* cubic ordered Mg$_{0.25}$Zn$_{0.75}$Se in P-43m, No. 215, Se vacancy: r2SCAN with HSE06 band edges ZPL (e⁻ capture at q = +1) 1.43 eV, lattice relaxation energy for electron capture by the +1 charge state 1.27 eV, ⟨ħω⟩ (e⁻ capture, initial q = +1) 13 meV, HR factor S, lower limit (e⁻ capture, charge state +1) 98.3, classical electron capture barrier for charge state +1 0.00 eV
* chalcopyrite AgAlTe$_{2}$, Te self-interstitial: r2SCAN+rVV10 with HSE06 band edges (remark: further charges may be stable) ZPL for capture of a valence-band hole (initial charge state -2) 1.72 eV, relaxation energy for hole capture in charge state -2 0.45 eV, emission peak energy for radiative hole capture in charge state -2 1.26 eV, spectral width of the emission at room temperature (h⁺ capture, initial q = -2) 0.37 eV
* triclinic Y$_{3}$BiO$_{7}$ in P-1, No. 2, Mg dopant on an Y site, site 2i at 0.46 0.99 0.25: r2SCAN with HSE06 band edges ZPL (e⁻ capture at q = 0) 2.03 eV, lattice relaxation energy for electron capture by the 0 charge state 1.09 eV, ⟨ħω⟩ (e⁻ capture, initial q = 0) 51 meV, HR factor S, lower limit (e⁻ capture, charge state 0) 21.5, classical electron capture barrier for charge state 0 0.20 eV, PL peak position for radiative electron capture by the 0 charge state 0.94 eV
* ZnO in P63mc, Zn vacancy, site 2b at 1/3 2/3 0.83: r2SCAN with HSE06 band edges (remark: further charges may be stable) ZPL for capture of a valence-band hole (initial charge state -2) 1.70 eV, relaxation energy for hole capture in charge state -2 0.28 eV, mean phonon energy E$_{ph}$ for capture of a hole by the -2 charge state 48 meV, lower-bound Huang-Rhys factor for capture of a hole by the defect with charge -2 5.8, classical activation energy for non-radiative capture of a hole by the defect with charge -2 1.81 eV, emission peak energy for radiative hole capture in charge state -2 1.42 eV